La3Al3N2O6 (Cm, no. 8), -1.5% [010] uniaxial strain / GGA-PBEsol / effective mass of electrons: 0.46 m₀